Calculations on a C atom (bonded to 2 F and C, and to Ta of the surface; C-F 1.37 to 1.47 Å, C-C 1.51 Å, C-surface Ta 2.28 Å) of intact adsorbed hexafluorobutadiene on bare cubic TaN(100), distorted (coverage 0.65 per nm²) with r²SCAN on r²SCAN+rVV10 geometries (remark: the thin slab distorts; the surface is metastable, as it has a lower form; at best metastable, as a reacted form is lower) yield a ground-state Bader charge of C of 0.80 e, a net Bader charge of the core-ionized carbon atom, core-hole charge included of 0.06 e and a core-hole-induced increase in the adsorbate's Bader electron count (overestimates CT) of 0.80.
Calculations on a C atom (bonded to 3 H and C; one of 6 alike) of intact adsorbed Mo(NtBu)2(NMe2)2 on bare Cu(111) (coverage 0.67 per nm²) with r²SCAN on r²SCAN+rVV10 geometries yield a ground-state Bader charge of C of 0.00 e and a spread of initial-state C 1s binding-energy shifts over like sites (maximum minus minimum) of 0.47 eV.
With r²SCAN on r²SCAN+rVV10 geometries, we obtain for a C atom (in C5H7O2; bonded to O and 2 C; one of 2 alike) of reacted acetylacetone (enol) (split into C5H7O2 (on In) and H (on O)) on surface-hydroxylated bixbyite-structured In2O3(111) bearing 3.4 bridge-bonded OH per nm² (adsorbed at an areal density of 0.56/nm²) (remark: other products may be lower; less sure, as electrons probably drifted into a level that the hole pulls down) a net Bader charge of the core-ionized carbon atom, core-hole charge included of -0.37 e and a core-hole-induced increase in the adsorbate's Bader electron count (overestimates CT) of 0.25.
With r²SCAN on r²SCAN+rVV10 geometries, we obtain for a C atom (bonded to H, N and C; one of 2 alike) of intact adsorbed pyridine on bare (0001)-oriented slab of hexagonal La2O3 (adsorbed at an areal density of 0.83/nm²) (remark: a little less sure, as it converged slowly) a net Bader charge of the core-ionized carbon atom, core-hole charge included of -0.72 e and a core-hole-induced increase in the adsorbate's Bader electron count (overestimates CT) of 0.18.
Calculations on a C atom (bonded to O, and to Zr of the surface) of intact adsorbed CO on pristine (-111) facet of m-ZrO2 (adsorbed at an areal density of 0.75/nm²) with r²SCAN on r²SCAN+rVV10 geometries yield a ground-state Bader charge of C of 1.11 e.
Calculations on a C atom (in C2H6N; bonded to 3 H and N; C-N 1.46 Å) of the adsorbed product of the step Ti(NMe2)4 → Ti(NMe2)3* + NMe2* on bare, unpassivated (10-10) AlN (adsorbed at an areal density of 1.08/nm²) with r²SCAN on r²SCAN+rVV10 geometries (remark: the product may have lower forms) yield a ground-state Bader charge of C of 0.35 e, a net Bader charge of the core-ionized carbon atom, core-hole charge included of -0.78 e and a core-hole-induced increase in the adsorbate's Bader electron count (overestimates CT) of 0.17.
With r²SCAN on r²SCAN+rVV10 geometries, we obtain for a C atom (bonded to 3 H and C; C-C 1.53 Å; one of 3 alike) of intact adsorbed Hf(NEtMe)4 on α-cristobalite SiO2(101) with 4.9 F per nm² (coverage 0.61 per nm²) a ground-state Bader charge of C of 0.03 e, a net Bader charge of the core-ionized carbon atom, core-hole charge included of -1.10 e, a core-hole-induced increase in the adsorbate's Bader electron count (overestimates CT) of 0.06 and a spread of initial-state C 1s binding-energy shifts over like sites (maximum minus minimum) of 0.11 eV.
With r²SCAN on r²SCAN+rVV10 geometries, we obtain for a C atom (bonded to 3 H and Pt, and to Mo of the surface; one of 2 alike) of intact adsorbed Pt(MeCp)Me3 on pristine Mo(110) (adsorbed at an areal density of 0.89/nm²) (remark: partly dissociated, with a bond stretched by over 18%) a ground-state Bader charge of C of -0.26 e, a net Bader charge of the core-ionized carbon atom, core-hole charge included of -1.12 e and a core-hole-induced increase in the adsorbate's Bader electron count (overestimates CT) of 0.65.
Calculations on a C atom (in a molecule with no bond to the surface; bonded to 3 H and In; one of 3 alike) of intact adsorbed InMe3 on H_fcc/Ru(0001) at θ_H = 1 (adsorbed at an areal density of 0.99/nm²) with r²SCAN on r²SCAN+rVV10 geometries yield a ground-state Bader charge of C of -0.41 e, a net Bader charge of the core-ionized carbon atom, core-hole charge included of -1.20 e and a core-hole-induced increase in the adsorbate's Bader electron count (overestimates CT) of 0.28.
Calculations on a C atom (in C4H10N; bonded to N and 3 C) of the adsorbed product of the step SiH2(NHtBu)2 → SiH2(NHtBu)* + NHtBu* on bare, unpassivated (100) TiN (adsorbed at an areal density of 0.86/nm²) with r²SCAN on r²SCAN+rVV10 geometries (remark: the program warned about the relaxation's electronic state; the product may have lower forms; the hole is probably overscreened in this small cell) yield a net Bader charge of the core-ionized carbon atom, core-hole charge included of -0.64 e and a core-hole-induced increase in the adsorbate's Bader electron count (overestimates CT) of 0.49.
With r²SCAN on r²SCAN+rVV10 geometries, we obtain for a C atom (in C2H5; bonded to 3 H and C) of reacted GaEt3 (split into C4H10Ga (on O) and C2H5CuO (with CuO from the slab, with no bond to the surface)) on bare, unpassivated (111) Cu2O (adsorbed at an areal density of 0.81/nm²) (remark: another termination may be more stable; the surface is metastable, as it has a lower form; includes a rearrangement of the slab; other products may be lower) a ground-state Bader charge of C of 0.07 e, a net Bader charge of the core-ionized carbon atom, core-hole charge included of -1.11 e and a core-hole-induced increase in the adsorbate's Bader electron count (overestimates CT) of 0.19.
With r²SCAN on r²SCAN+rVV10 geometries, we obtain for a C atom (bonded to 3 H and N) of intact adsorbed MeNH2 on amorphous HfO2 with 6.7 OH per nm² (coverage 0.84 per nm²) (remark: one small patch, and a learned potential made the glass) a ground-state Bader charge of C of 0.40 e, a net Bader charge of the core-ionized carbon atom, core-hole charge included of -0.76 e and a core-hole-induced increase in the adsorbate's Bader electron count (overestimates CT) of 0.13.
With r²SCAN on r²SCAN+rVV10 geometries, we obtain for a C atom (bonded to O and 2 C; one of 2 alike) of intact adsorbed acetylacetone (enol) on hydroxylated anatase TiO2(001) surface (4.7 terminal OH/nm²) (adsorbed at an areal density of 0.78/nm²) (remark: the real surface's full reconstruction is left out) a ground-state Bader charge of C of 0.74 e and a spread of initial-state C 1s binding-energy shifts over like sites (maximum minus minimum) of 0.07 eV.
With r²SCAN on r²SCAN+rVV10 geometries, we obtain for a C atom (in a molecule with no bond to the surface; bonded to 2 H and 2 C; one of 2 alike) of intact adsorbed BuPO3H2 on hydroxylated α-Al2O3(0001) slab carrying 15.3 bridging OH groups per square nanometer of surface (adsorbed at an areal density of 0.73/nm²) a ground-state Bader charge of C of 0.03 e, a net Bader charge of the core-ionized carbon atom, core-hole charge included of -1.06 e, a core-hole-induced increase in the adsorbate's Bader electron count (overestimates CT) of 0.06 and a spread of initial-state C 1s binding-energy shifts over like sites (maximum minus minimum) of 0.08 eV.
Calculations on a C atom (in C2H5; bonded to 2 H and C, and to Zn of the surface) of reacted GaEt3 (split into C4H10Ga (on O) and C2H5 (on Zn)) on hydroxylated wurtzite ZnO(0001), with 5.6 bridging OH per nm² (coverage 0.92 per nm²) with r²SCAN on r²SCAN+rVV10 geometries (remark: the slab has an unscreened polarization field; other products may be lower) yield a ground-state Bader charge of C of -0.22 e, a net Bader charge of the core-ionized carbon atom, core-hole charge included of -1.11 e and a core-hole-induced increase in the adsorbate's Bader electron count (overestimates CT) of 0.38.
With r²SCAN on r²SCAN+rVV10 geometries, we obtain for a C atom (in C4H13N2OTi; bonded to 3 H and N; C-N 1.44 Å; one of 2 alike) of the adsorbed product of the step O-Ti(NMe2)3* + H2O → O-Ti(NMe2)2(OH)* + HNMe2 (earlier: Ti(NMe2)4 binds at O-H and loses NMe2 as HNMe2) on am-Ta2O5 with a surface OH concentration of 4.7 per nm² (adsorbed at an areal density of 0.79/nm²) (remark: one small patch, and a learned potential made the glass; the surface is metastable, as it has a lower form; the product may have lower forms) a ground-state Bader charge of C of 0.36 e, a net Bader charge of the core-ionized carbon atom, core-hole charge included of -0.73 e, a core-hole-induced increase in the adsorbate's Bader electron count (overestimates CT) of 0.17 and a spread of initial-state C 1s binding-energy shifts over like sites (maximum minus minimum) of 0.10 eV.